Relaxed structures from a DFT study of the reaction PCl2* → PCl* + Cl* (decomposition of an adsorbed fragment; the group's Cl moves to a surface Ge atom that is two bonds from its site, and its P atom bonds to a surface Ge atom that is bonded to its site) at neighbouring atoms of two dimers in one row (Ge-PCl2 and Ge-Cl) on otherwise clean Ge(001)-2×1

They can include metastable forms and reference structures, such as a clean host or a free molecule. Learned potentials proposed many of the starting structures, and made any amorphous part.

A slab (Cl3Ge112H32P), relaxed in r2SCAN+rVV10 with the first 64 atoms held:
148
Lattice="16.001 0 0 0 16.001 0 0 0 25" pbc="T T F"
H 2 0.829 6
H 6 0.829 6
H 10.001 0.829 6
H 14.001 0.829 6
H 2 3.171 6
H 6 3.171 6
H 10.001 3.171 6
H 14.001 3.171 6
H 2 4.829 6
H 6 4.829 6
H 10.001 4.829 6
H 14.001 4.829 6
H 2 7.171 6
H 6 7.171 6
H 10.001 7.171 6
H 14.001 7.171 6
H 2 8.83 6
H 6 8.83 6
H 10.001 8.83 6
H 14.001 8.83 6
H 2 11.172 6
H 6 11.172 6
H 10.001 11.172 6
H 14.001 11.172 6
H 2 12.83 6
H 6 12.83 6
H 10.001 12.83 6
H 14.001 12.83 6
H 2 15.172 6
H 6 15.172 6
H 10.001 15.172 6
H 14.001 15.172 6
Ge 2 2 7
Ge 6 2 7
Ge 10.001 2 7
Ge 14.001 2 7
Ge 2 6 7
Ge 6 6 7
Ge 10.001 6 7
Ge 14.001 6 7
Ge 2 10.001 7
Ge 6 10.001 7
Ge 10.001 10.001 7
Ge 14.001 10.001 7
Ge 2 14.001 7
Ge 6 14.001 7
Ge 10.001 14.001 7
Ge 14.001 14.001 7
Ge 0 2 8.414
Ge 4 2 8.414
Ge 8.001 2 8.414
Ge 12.001 2 8.414
Ge 0 6 8.414
Ge 4 6 8.414
Ge 8.001 6 8.414
Ge 12.001 6 8.414
Ge 0 10.001 8.414
Ge 4 10.001 8.414
Ge 8.001 10.001 8.414
Ge 12.001 10.001 8.414
Ge 0 14.001 8.414
Ge 4 14.001 8.414
Ge 8.001 14.001 8.414
Ge 12.001 14.001 8.414
Ge 4.054 0.001 9.819
Ge 7.989 0.004 9.828
Ge 12.056 0.001 9.83
Ge 15.976 -0.001 9.833
Ge 4.018 4 9.825
Ge 7.94 4.002 9.825
Ge 12.02 3.998 9.818
Ge 15.952 3.998 9.815
Ge 4.054 7.999 9.822
Ge 7.969 8.001 9.818
Ge 12.047 8 9.825
Ge 15.983 8.003 9.827
Ge 4.014 12.003 9.823
Ge 7.961 11.992 9.833
Ge 12.033 12 9.822
Ge 15.948 12.005 9.818
Ge 2.027 -0.001 11.145
Ge 1.974 4 11.147
Ge 9.98 3.984 11.139
Ge 2.027 8.001 11.149
Ge 10.006 7.997 11.14
Ge 1.972 12.003 11.149
Ge 10.007 12.001 11.159
Ge 10.028 15.985 11.16
Ge 6.021 0.005 11.316
Ge 5.972 4.003 11.335
Ge 13.985 3.983 11.306
Ge 6.016 7.996 11.33
Ge 14.014 8.018 11.325
Ge 5.976 12.007 11.317
Ge 13.991 12.033 11.323
Ge 14.016 15.986 11.347
Ge 1.998 2 12.534
Ge 9.995 1.996 12.548
Ge 2.001 6 12.537
Ge 9.927 5.993 12.508
Ge 2.001 10.001 12.54
Ge 9.981 9.974 12.546
Ge 1.995 14.003 12.541
Ge 10.046 13.995 12.546
Ge 14.045 5.99 12.74
Ge 5.992 1.995 12.787
Ge 14.005 2.002 12.791
Ge 5.993 5.999 12.804
Ge 5.965 10.012 12.771
Ge 14.016 10.028 12.772
Ge 5.983 14.009 12.773
Ge 13.949 14.004 12.837
Ge 11.94 5.98 14.033
Ge 3.91 1.871 14.13
Ge 11.922 1.86 14.143
Ge 0.089 2.126 14.13
Ge 8.072 2.137 14.133
Ge 0.09 5.865 14.133
Ge 8.085 5.872 14.133
Ge 3.908 6.138 14.14
Ge 3.904 9.878 14.142
Ge 0.084 10.148 14.128
Ge 8.06 10.068 14.065
Ge 11.948 10.273 14.115
Ge 0.071 13.871 14.124
Ge 8.083 13.977 14.079
Ge 3.911 14.138 14.134
Ge 11.853 13.986 14.186
Ge 9.044 0.044 14.926
Ge 10.919 3.944 14.943
Ge 3.015 4.003 14.919
Ge 0.967 8.01 14.903
Ge 11.15 8.115 14.867
Ge 3.013 12.012 14.926
Ge 0.983 15.993 14.915
Ge 8.675 8.005 15.224
Ge 8.9 12.014 15.333
Ge 0.622 3.994 15.749
Ge 0.618 12.012 15.75
Ge 11.415 15.963 15.713
Ge 3.375 0.005 15.75
Ge 8.535 4.005 15.77
Ge 3.352 8.006 15.753
Ge 11.434 12.075 15.793
Cl 7.8 11.962 17.249
Cl 6.555 7.132 17.603
P 8.386 8.11 17.572
Cl 9.73 6.584 18.049

A slab (Cl3Ge112H34P), relaxed in r2SCAN+rVV10 with the first 64 atoms held:
150
Lattice="16.001 0 0 0 16.001 0 0 0 25" pbc="T T F"
H 2 0.829 6
H 6 0.829 6
H 10.001 0.829 6
H 14.001 0.829 6
H 2 3.171 6
H 6 3.171 6
H 10.001 3.171 6
H 14.001 3.171 6
H 2 4.829 6
H 6 4.829 6
H 10.001 4.829 6
H 14.001 4.829 6
H 2 7.171 6
H 6 7.171 6
H 10.001 7.171 6
H 14.001 7.171 6
H 2 8.83 6
H 6 8.83 6
H 10.001 8.83 6
H 14.001 8.83 6
H 2 11.172 6
H 6 11.172 6
H 10.001 11.172 6
H 14.001 11.172 6
H 2 12.83 6
H 6 12.83 6
H 10.001 12.83 6
H 14.001 12.83 6
H 2 15.172 6
H 6 15.172 6
H 10.001 15.172 6
H 14.001 15.172 6
Ge 2 2 7
Ge 6 2 7
Ge 10.001 2 7
Ge 14.001 2 7
Ge 2 6 7
Ge 6 6 7
Ge 10.001 6 7
Ge 14.001 6 7
Ge 2 10.001 7
Ge 6 10.001 7
Ge 10.001 10.001 7
Ge 14.001 10.001 7
Ge 2 14.001 7
Ge 6 14.001 7
Ge 10.001 14.001 7
Ge 14.001 14.001 7
Ge 0 2 8.414
Ge 4 2 8.414
Ge 8.001 2 8.414
Ge 12.001 2 8.414
Ge 0 6 8.414
Ge 4 6 8.414
Ge 8.001 6 8.414
Ge 12.001 6 8.414
Ge 0 10.001 8.414
Ge 4 10.001 8.414
Ge 8.001 10.001 8.414
Ge 12.001 10.001 8.414
Ge 0 14.001 8.414
Ge 4 14.001 8.414
Ge 8.001 14.001 8.414
Ge 12.001 14.001 8.414
Ge 4.017 0 9.829
Ge 7.942 0.002 9.829
Ge 12.008 0.004 9.828
Ge 15.942 0.001 9.822
Ge 4.056 3.997 9.82
Ge 7.985 3.997 9.821
Ge 12.062 3.996 9.823
Ge 15.982 4 9.826
Ge 4.012 8 9.822
Ge 7.957 8.001 9.823
Ge 12.03 8 9.815
Ge 15.945 8 9.822
Ge 4.057 12.002 9.824
Ge 7.978 12.003 9.821
Ge 12.049 12.001 9.824
Ge 15.984 12.002 9.826
Ge 1.969 0.001 11.147
Ge 2.027 3.999 11.143
Ge 10.027 3.997 11.14
Ge 1.971 8.002 11.149
Ge 9.997 8.007 11.133
Ge 2.028 12.005 11.148
Ge 10.015 12.006 11.143
Ge 9.969 0.006 11.165
Ge 13.973 0.008 11.323
Ge 6.024 3.987 11.319
Ge 14.025 4.004 11.336
Ge 5.979 8.002 11.311
Ge 13.981 7.993 11.327
Ge 6.024 12.007 11.33
Ge 14.019 11.998 11.325
Ge 5.976 15.998 11.339
Ge 1.998 2.001 12.534
Ge 2.002 5.997 12.534
Ge 10.062 5.999 12.492
Ge 2.001 10.005 12.536
Ge 10.012 10.002 12.502
Ge 1.999 14.004 12.542
Ge 9.963 14.003 12.531
Ge 9.993 2.015 12.563
Ge 5.997 2 12.803
Ge 14.001 2 12.796
Ge 5.971 5.997 12.756
Ge 13.993 5.999 12.803
Ge 5.977 9.993 12.775
Ge 14.013 9.997 12.783
Ge 6.004 14.002 12.807
Ge 14.016 14.006 12.774
Ge 8.104 5.998 13.995
Ge 8.102 9.984 14.036
Ge 0.088 1.871 14.133
Ge 3.906 2.127 14.132
Ge 11.921 2.157 14.15
Ge 3.91 5.867 14.131
Ge 11.89 5.891 14.118
Ge 0.088 6.128 14.127
Ge 0.091 9.868 14.134
Ge 11.896 9.999 14.065
Ge 3.907 10.127 14.134
Ge 3.914 13.865 14.137
Ge 11.91 13.987 14.079
Ge 0.087 14.127 14.137
Ge 8.103 14.123 14.132
Ge 8.075 1.865 14.168
Ge 10.954 0.061 14.943
Ge 0.99 4.001 14.92
Ge 3.013 7.996 14.92
Ge 0.989 11.996 14.924
Ge 3.011 15.995 14.92
Ge 9.024 3.973 14.986
Ge 8.812 7.975 15.257
Ge 11.311 7.965 15.298
Ge 8.729 12.017 15.252
Ge 11.232 11.991 15.334
Ge 0.619 0.001 15.748
Ge 3.384 4 15.751
Ge 11.437 4.034 15.767
Ge 0.62 7.993 15.75
Ge 3.384 11.996 15.758
Ge 8.578 15.982 15.768
H 11.761 8.007 16.77
H 11.741 12.005 16.783
Cl 5.922 7.781 16.925
Cl 7.975 11.85 17.308
P 7.937 7.821 17.451
Cl 8.327 5.795 17.756

A slab (Cl3Ge112H32P), relaxed in r2SCAN+rVV10 with the first 64 atoms held:
148
Lattice="16.001 0 0 0 16.001 0 0 0 25" pbc="T T F"
H 2 0.829 6
H 6 0.829 6
H 10.001 0.829 6
H 14.001 0.829 6
H 2 3.171 6
H 6 3.171 6
H 10.001 3.171 6
H 14.001 3.171 6
H 2 4.829 6
H 6 4.829 6
H 10.001 4.829 6
H 14.001 4.829 6
H 2 7.171 6
H 6 7.171 6
H 10.001 7.171 6
H 14.001 7.171 6
H 2 8.83 6
H 6 8.83 6
H 10.001 8.83 6
H 14.001 8.83 6
H 2 11.172 6
H 6 11.172 6
H 10.001 11.172 6
H 14.001 11.172 6
H 2 12.83 6
H 6 12.83 6
H 10.001 12.83 6
H 14.001 12.83 6
H 2 15.172 6
H 6 15.172 6
H 10.001 15.172 6
H 14.001 15.172 6
Ge 2 2 7
Ge 6 2 7
Ge 10.001 2 7
Ge 14.001 2 7
Ge 2 6 7
Ge 6 6 7
Ge 10.001 6 7
Ge 14.001 6 7
Ge 2 10.001 7
Ge 6 10.001 7
Ge 10.001 10.001 7
Ge 14.001 10.001 7
Ge 2 14.001 7
Ge 6 14.001 7
Ge 10.001 14.001 7
Ge 14.001 14.001 7
Ge 0 2 8.414
Ge 4 2 8.414
Ge 8.001 2 8.414
Ge 12.001 2 8.414
Ge 0 6 8.414
Ge 4 6 8.414
Ge 8.001 6 8.414
Ge 12.001 6 8.414
Ge 0 10.001 8.414
Ge 4 10.001 8.414
Ge 8.001 10.001 8.414
Ge 12.001 10.001 8.414
Ge 0 14.001 8.414
Ge 4 14.001 8.414
Ge 8.001 14.001 8.414
Ge 12.001 14.001 8.414
Ge 4.015 -0.001 9.83
Ge 7.941 0.001 9.833
Ge 12.005 0.005 9.832
Ge 15.934 -0.001 9.825
Ge 4.053 3.996 9.816
Ge 7.982 4.002 9.823
Ge 12.065 3.998 9.821
Ge 15.987 3.998 9.82
Ge 4.012 8.001 9.821
Ge 7.948 8.002 9.822
Ge 12.033 8.001 9.812
Ge 15.944 8.001 9.822
Ge 4.061 12.003 9.821
Ge 7.988 11.998 9.831
Ge 12.059 12 9.827
Ge 15.989 12.003 9.824
Ge 2.027 3.997 11.142
Ge 10.031 3.994 11.138
Ge 1.971 8.001 11.147
Ge 9.997 8.019 11.124
Ge 2.033 12.003 11.145
Ge 1.965 15.997 11.147
Ge 9.966 0.001 11.171
Ge 10.035 12.017 11.16
Ge 6.015 3.981 11.315
Ge 14.033 3.989 11.323
Ge 5.974 8.007 11.317
Ge 13.978 8.005 11.326
Ge 6.022 12.013 11.328
Ge 14.031 12.011 11.324
Ge 5.973 15.989 11.341
Ge 13.965 15.997 11.33
Ge 1.994 1.999 12.533
Ge 2 5.996 12.529
Ge 10.023 6.018 12.489
Ge 2.001 10.003 12.535
Ge 9.99 9.988 12.526
Ge 1.996 13.999 12.543
Ge 9.992 2.022 12.561
Ge 9.965 14.009 12.563
Ge 5.946 5.99 12.746
Ge 5.99 1.994 12.799
Ge 13.993 1.994 12.793
Ge 14.019 5.993 12.77
Ge 5.969 10.005 12.775
Ge 14.006 10.011 12.78
Ge 6.013 13.996 12.818
Ge 13.977 14.002 12.798
Ge 8.064 5.972 13.997
Ge 0.081 1.866 14.128
Ge 3.902 2.126 14.13
Ge 11.911 2.117 14.143
Ge 11.931 5.83 14.094
Ge 3.898 5.87 14.134
Ge 0.09 6.124 14.123
Ge 0.085 9.877 14.122
Ge 8.077 10.049 14.052
Ge 3.904 10.134 14.139
Ge 11.92 10.2 14.112
Ge 3.915 13.863 14.136
Ge 11.891 13.856 14.143
Ge 0.071 14.127 14.127
Ge 8.065 1.835 14.159
Ge 8.104 14.072 14.152
Ge 0.985 3.994 14.916
Ge 3.005 8.004 14.919
Ge 11.234 8.012 14.892
Ge 0.984 12.005 14.917
Ge 3.007 15.991 14.915
Ge 10.984 15.987 14.908
Ge 8.992 3.946 14.982
Ge 8.744 7.989 15.2
Ge 8.845 12.014 15.312
Ge 0.604 8.001 15.739
Ge 0.617 15.996 15.74
Ge 8.609 15.962 15.745
Ge 3.379 3.997 15.75
Ge 11.413 4 15.763
Ge 3.377 12 15.761
Ge 11.383 12.006 15.797
Cl 5.992 7.779 16.995
Cl 7.821 11.831 17.266
P 8.02 7.837 17.456
Cl 8.432 5.816 17.757

A slab (Cl3Ge112H34P), relaxed in r2SCAN+rVV10 with the first 64 atoms held:
150
Lattice="16.001 0 0 0 16.001 0 0 0 25" pbc="T T F"
H 2 0.829 6
H 6 0.829 6
H 10.001 0.829 6
H 14.001 0.829 6
H 2 3.171 6
H 6 3.171 6
H 10.001 3.171 6
H 14.001 3.171 6
H 2 4.829 6
H 6 4.829 6
H 10.001 4.829 6
H 14.001 4.829 6
H 2 7.171 6
H 6 7.171 6
H 10.001 7.171 6
H 14.001 7.171 6
H 2 8.83 6
H 6 8.83 6
H 10.001 8.83 6
H 14.001 8.83 6
H 2 11.172 6
H 6 11.172 6
H 10.001 11.172 6
H 14.001 11.172 6
H 2 12.83 6
H 6 12.83 6
H 10.001 12.83 6
H 14.001 12.83 6
H 2 15.172 6
H 6 15.172 6
H 10.001 15.172 6
H 14.001 15.172 6
Ge 2 2 7
Ge 6 2 7
Ge 10.001 2 7
Ge 14.001 2 7
Ge 2 6 7
Ge 6 6 7
Ge 10.001 6 7
Ge 14.001 6 7
Ge 2 10.001 7
Ge 6 10.001 7
Ge 10.001 10.001 7
Ge 14.001 10.001 7
Ge 2 14.001 7
Ge 6 14.001 7
Ge 10.001 14.001 7
Ge 14.001 14.001 7
Ge 0 2 8.414
Ge 4 2 8.414
Ge 8.001 2 8.414
Ge 12.001 2 8.414
Ge 0 6 8.414
Ge 4 6 8.414
Ge 8.001 6 8.414
Ge 12.001 6 8.414
Ge 0 10.001 8.414
Ge 4 10.001 8.414
Ge 8.001 10.001 8.414
Ge 12.001 10.001 8.414
Ge 0 14.001 8.414
Ge 4 14.001 8.414
Ge 8.001 14.001 8.414
Ge 12.001 14.001 8.414
Ge 4.019 -0.001 9.825
Ge 7.948 0 9.825
Ge 12.022 -0.001 9.813
Ge 15.952 0 9.819
Ge 4.058 4 9.825
Ge 7.977 3.997 9.816
Ge 12.049 3.998 9.82
Ge 15.983 4.001 9.83
Ge 4.02 7.999 9.83
Ge 7.967 7.999 9.836
Ge 12.011 7.998 9.829
Ge 15.943 7.999 9.827
Ge 4.056 12.003 9.821
Ge 7.976 12.007 9.814
Ge 12.05 12.004 9.819
Ge 15.988 12.002 9.825
Ge 1.975 0.001 11.148
Ge 10.014 3.996 11.132
Ge 2.03 12.002 11.15
Ge 10.014 12.01 11.129
Ge 9.992 15.997 11.135
Ge 2.029 4.001 11.151
Ge 1.973 8 11.151
Ge 9.992 7.993 11.186
Ge 5.976 -0.001 11.329
Ge 13.981 0.003 11.31
Ge 6.027 3.994 11.33
Ge 14.013 4.006 11.329
Ge 5.988 7.999 11.329
Ge 13.971 7.999 11.33
Ge 6.022 12.013 11.322
Ge 14.019 12.002 11.318
Ge 2.003 2 12.539
Ge 9.969 1.99 12.498
Ge 2 6.001 12.544
Ge 9.998 5.97 12.54
Ge 2.002 10.001 12.54
Ge 9.999 10.026 12.512
Ge 2.004 14.003 12.54
Ge 9.966 14.008 12.512
Ge 6.003 1.992 12.795
Ge 14.019 1.995 12.776
Ge 5.987 5.999 12.793
Ge 14.004 5.999 12.806
Ge 5.979 10.009 12.774
Ge 14.018 10.009 12.782
Ge 6.006 14.007 12.797
Ge 14.022 14.009 12.771
Ge 0.091 1.87 14.137
Ge 8.112 1.853 14.09
Ge 11.901 2.025 14.064
Ge 3.917 2.131 14.134
Ge 3.911 5.868 14.144
Ge 11.881 5.942 14.108
Ge 8.1 5.959 14.097
Ge 0.089 6.131 14.143
Ge 0.09 9.871 14.137
Ge 8.094 10.033 14.052
Ge 3.912 10.136 14.139
Ge 11.897 10.056 14.055
Ge 3.919 13.872 14.134
Ge 11.91 13.978 14.069
Ge 0.091 14.131 14.136
Ge 8.109 14.14 14.112
Ge 3.018 0.001 14.921
Ge 0.992 4 14.923
Ge 3.018 8.003 14.926
Ge 0.992 12.001 14.92
Ge 10.889 -0.001 14.961
Ge 8.744 8.015 15.241
Ge 11.251 8.022 15.209
Ge 8.709 3.904 15.291
Ge 8.725 12.063 15.266
Ge 11.214 3.964 15.393
Ge 11.225 12.016 15.354
Ge 0.623 0 15.753
Ge 8.51 0.004 15.761
Ge 3.383 3.995 15.76
Ge 0.623 8.003 15.758
Ge 3.383 12.007 15.758
H 11.77 3.893 16.819
H 11.747 12.041 16.797
P 10.03 8.292 17.211
Cl 7.831 3.792 17.288
Cl 7.961 12.01 17.315
Cl 10.086 6.408 18.068

A slab (Cl3Ge112H32P), relaxed in r2SCAN+rVV10 with the first 64 atoms held:
148
Lattice="16.001 0 0 0 16.001 0 0 0 25" pbc="T T F"
H 2 0.829 6
H 6 0.829 6
H 10.001 0.829 6
H 14.001 0.829 6
H 2 3.171 6
H 6 3.171 6
H 10.001 3.171 6
H 14.001 3.171 6
H 2 4.829 6
H 6 4.829 6
H 10.001 4.829 6
H 14.001 4.829 6
H 2 7.171 6
H 6 7.171 6
H 10.001 7.171 6
H 14.001 7.171 6
H 2 8.83 6
H 6 8.83 6
H 10.001 8.83 6
H 14.001 8.83 6
H 2 11.172 6
H 6 11.172 6
H 10.001 11.172 6
H 14.001 11.172 6
H 2 12.83 6
H 6 12.83 6
H 10.001 12.83 6
H 14.001 12.83 6
H 2 15.172 6
H 6 15.172 6
H 10.001 15.172 6
H 14.001 15.172 6
Ge 2 2 7
Ge 6 2 7
Ge 10.001 2 7
Ge 14.001 2 7
Ge 2 6 7
Ge 6 6 7
Ge 10.001 6 7
Ge 14.001 6 7
Ge 2 10.001 7
Ge 6 10.001 7
Ge 10.001 10.001 7
Ge 14.001 10.001 7
Ge 2 14.001 7
Ge 6 14.001 7
Ge 10.001 14.001 7
Ge 14.001 14.001 7
Ge 0 2 8.414
Ge 4 2 8.414
Ge 8.001 2 8.414
Ge 12.001 2 8.414
Ge 0 6 8.414
Ge 4 6 8.414
Ge 8.001 6 8.414
Ge 12.001 6 8.414
Ge 0 10.001 8.414
Ge 4 10.001 8.414
Ge 8.001 10.001 8.414
Ge 12.001 10.001 8.414
Ge 0 14.001 8.414
Ge 4 14.001 8.414
Ge 8.001 14.001 8.414
Ge 12.001 14.001 8.414
Ge 4.019 0.001 9.828
Ge 7.951 -0.001 9.832
Ge 12.021 -0.001 9.819
Ge 15.944 0.001 9.823
Ge 4.057 3.999 9.822
Ge 7.981 4.002 9.827
Ge 12.053 4.003 9.83
Ge 15.983 4 9.828
Ge 4.013 7.997 9.824
Ge 7.958 8 9.832
Ge 12.021 7.999 9.822
Ge 15.946 7.997 9.823
Ge 4.052 12.004 9.817
Ge 7.973 12.002 9.818
Ge 12.054 12.002 9.82
Ge 15.99 12.004 9.819
Ge 1.971 0.003 11.147
Ge 9.995 0.007 11.148
Ge 2.03 3.999 11.148
Ge 2.028 12.005 11.147
Ge 10.017 12.027 11.133
Ge 10.019 3.983 11.157
Ge 1.971 7.997 11.151
Ge 9.996 7.981 11.166
Ge 5.975 0.009 11.334
Ge 13.974 0.011 11.322
Ge 6.021 3.983 11.327
Ge 14.022 3.99 11.332
Ge 5.978 7.99 11.32
Ge 13.976 7.981 11.324
Ge 6.013 12.023 11.317
Ge 14.027 12.014 11.311
Ge 1.998 2.001 12.543
Ge 9.971 1.988 12.544
Ge 1.996 5.998 12.542
Ge 1.998 10.003 12.533
Ge 9.985 10.015 12.494
Ge 1.999 14.004 12.539
Ge 9.959 14.006 12.531
Ge 10.006 5.998 12.562
Ge 5.946 10.006 12.746
Ge 14.039 10.007 12.745
Ge 6.014 1.997 12.815
Ge 13.976 1.994 12.803
Ge 5.976 5.989 12.779
Ge 13.984 5.984 12.8
Ge 5.997 14.013 12.798
Ge 14.011 14.009 12.776
Ge 8.057 10.053 14.015
Ge 11.928 10.083 14.023
Ge 0.074 1.869 14.127
Ge 8.113 1.889 14.127
Ge 3.916 2.132 14.136
Ge 11.886 2.156 14.139
Ge 11.89 5.771 14.145
Ge 3.907 5.857 14.144
Ge 8.082 5.869 14.09
Ge 0.077 6.118 14.129
Ge 0.09 9.872 14.129
Ge 3.899 10.134 14.139
Ge 3.91 13.875 14.133
Ge 11.91 13.984 14.094
Ge 0.083 14.136 14.132
Ge 8.09 14.158 14.115
Ge 3.01 0.005 14.92
Ge 10.928 0.059 14.919
Ge 0.983 3.992 14.92
Ge 3.01 7.993 14.915
Ge 0.984 12.006 14.915
Ge 11.441 7.978 15.112
Ge 8.599 7.994 15.184
Ge 8.703 12.064 15.246
Ge 8.864 3.895 15.349
Ge 11.228 12.005 15.396
Ge 0.616 0.005 15.747
Ge 0.613 7.993 15.741
Ge 8.556 0.01 15.753
Ge 3.375 3.99 15.765
Ge 11.403 3.966 15.841
Ge 3.376 12.009 15.756
P 10.055 8.344 16.958
Cl 7.751 3.875 17.251
Cl 7.905 11.941 17.281
Cl 10.108 6.546 17.967

A slab (Cl3Ge112H32P), relaxed in r2SCAN+rVV10 with the first 64 atoms held:
148
Lattice="16.001 0 0 0 16.001 0 0 0 25" pbc="T T F"
H 2 0.829 6
H 6 0.829 6
H 10.001 0.829 6
H 14.001 0.829 6
H 2 3.171 6
H 6 3.171 6
H 10.001 3.171 6
H 14.001 3.171 6
H 2 4.829 6
H 6 4.829 6
H 10.001 4.829 6
H 14.001 4.829 6
H 2 7.171 6
H 6 7.171 6
H 10.001 7.171 6
H 14.001 7.171 6
H 2 8.83 6
H 6 8.83 6
H 10.001 8.83 6
H 14.001 8.83 6
H 2 11.172 6
H 6 11.172 6
H 10.001 11.172 6
H 14.001 11.172 6
H 2 12.83 6
H 6 12.83 6
H 10.001 12.83 6
H 14.001 12.83 6
H 2 15.172 6
H 6 15.172 6
H 10.001 15.172 6
H 14.001 15.172 6
Ge 2 2 7
Ge 6 2 7
Ge 10.001 2 7
Ge 14.001 2 7
Ge 2 6 7
Ge 6 6 7
Ge 10.001 6 7
Ge 14.001 6 7
Ge 2 10.001 7
Ge 6 10.001 7
Ge 10.001 10.001 7
Ge 14.001 10.001 7
Ge 2 14.001 7
Ge 6 14.001 7
Ge 10.001 14.001 7
Ge 14.001 14.001 7
Ge 0 2 8.414
Ge 4 2 8.414
Ge 8.001 2 8.414
Ge 12.001 2 8.414
Ge 0 6 8.414
Ge 4 6 8.414
Ge 8.001 6 8.414
Ge 12.001 6 8.414
Ge 0 10.001 8.414
Ge 4 10.001 8.414
Ge 8.001 10.001 8.414
Ge 12.001 10.001 8.414
Ge 0 14.001 8.414
Ge 4 14.001 8.414
Ge 8.001 14.001 8.414
Ge 12.001 14.001 8.414
Ge 4.02 0.001 9.83
Ge 7.951 0.001 9.835
Ge 12.024 0 9.822
Ge 15.939 0.002 9.826
Ge 4.054 3.996 9.815
Ge 7.98 4.001 9.824
Ge 12.057 4.001 9.825
Ge 15.992 3.996 9.818
Ge 4.01 8.001 9.82
Ge 7.95 8.003 9.826
Ge 12.027 8.004 9.819
Ge 15.945 8.003 9.821
Ge 4.051 12.005 9.816
Ge 7.981 11.99 9.836
Ge 12.05 11.99 9.84
Ge 15.987 12.005 9.821
Ge 1.969 0.001 11.146
Ge 9.997 0.002 11.145
Ge 2.031 3.997 11.144
Ge 10.022 3.957 11.144
Ge 1.971 8.001 11.149
Ge 9.992 7.998 11.147
Ge 2.027 12.008 11.146
Ge 10.017 12.014 11.185
Ge 5.977 0.007 11.339
Ge 13.971 0.009 11.331
Ge 6.014 3.976 11.314
Ge 14.036 3.98 11.311
Ge 5.974 8.004 11.315
Ge 13.978 8.008 11.323
Ge 6.01 12.032 11.32
Ge 14.029 12.028 11.323
Ge 1.998 2 12.539
Ge 1.998 5.998 12.535
Ge 10.008 5.996 12.492
Ge 1.994 10.005 12.53
Ge 1.997 14.004 12.543
Ge 9.972 14.017 12.546
Ge 9.975 1.982 12.555
Ge 9.989 9.944 12.592
Ge 5.956 5.99 12.741
Ge 14.019 5.984 12.742
Ge 6.016 2.001 12.814
Ge 13.973 2.002 12.805
Ge 5.947 10.018 12.751
Ge 14.014 10.026 12.768
Ge 6.01 14.016 12.808
Ge 13.977 14.018 12.8
Ge 11.922 5.803 14.04
Ge 8.073 5.893 14.006
Ge 0.074 1.872 14.123
Ge 8.111 1.905 14.138
Ge 3.915 2.134 14.13
Ge 3.908 5.862 14.137
Ge 0.079 6.121 14.117
Ge 0.084 9.887 14.122
Ge 3.895 10.146 14.137
Ge 8.022 10.148 14.088
Ge 11.939 10.241 14.128
Ge 3.915 13.877 14.133
Ge 11.88 13.929 14.132
Ge 0.071 14.14 14.128
Ge 8.105 14.149 14.119
Ge 11.887 2.16 14.155
Ge 3.01 0.006 14.916
Ge 10.945 0.044 14.912
Ge 0.983 3.994 14.912
Ge 3.011 8.001 14.903
Ge 0.983 12.018 14.915
Ge 11.569 7.997 15.007
Ge 8.515 8.001 15.128
Ge 8.867 3.951 15.297
Ge 8.833 12.129 15.315
Ge 0.616 0.007 15.741
Ge 8.572 0.018 15.743
Ge 0.611 8.001 15.726
Ge 3.376 3.995 15.757
Ge 11.397 4.046 15.77
Ge 3.376 12.016 15.76
Ge 11.37 12.063 15.759
P 10.084 7.75 16.797
Cl 7.842 4.095 17.243
Cl 7.776 12.132 17.246
Cl 10.19 9.551 17.786
